| compound | symmetry | case | functional | remark | result |
|---|---|---|---|---|---|
| TiZr2C2 | #71 | - | PET-OMat-S (machine-learned potential) | - | volume 14 Å³ per atom |
| ZrFeSi | #129 | on the lattice of LuFeSi | DFT-HSE06 | - | calculated band gap 0.0 eV |
| Cd2Hg2Te3S | P1 | - | PET-OMAD-S (machine-learned potential) | without LO-TO splitting | top optical phonon 252 cm⁻¹ |
| PdPbCl6 | #166 | - | r²SCAN+rVV10 | - | energy of formation -0.9 eV per atom |
| MgSn2I6 | #12 | - | DFT-HSE06 | - | calculated smallest direct gap 2.889 eV; hole mass (harmonic mean over directions) 1.005 m_e |
| Lu3PBi2 | #164 | - | TASK | - | density of states within about 0.2 eV of the Fermi level 0.125 states/eV per atom |
| VIn4 | #229 | - | SCAN | - | net moment 0.2 μB per atom |
| ordered Rb0.5K0.5CO | #63 | -3% uniaxial strain along [010] | mBJ | doubtful | hole mass (harmonic mean over directions) 3.823 m_e |
| TiGeO4 | I-4m2 | - | DFT-PBEsol | - | bulk modulus 193 GPa |
| W5Al2C3 | R-3m | -4.5% biaxial strain in the (11-20) plane, other dimensions held | DFT-r2SCAN | - | density of states within about 0.2 eV of the Fermi level 0.552 states/eV per atom; energy relative to the unstrained cell 106.8 meV/atom; mean in-plane stress, positive in tension -32.52 GPa |
| YInCl6 | C2 | - | HSE06+D3(BJ) | - | median energy of the optical transitions 10.12 eV |
| FePSe | P21/c | -0.75% uniaxial strain along [001] | PBEsol+DMFT | - | calculated band gap 0.2 eV |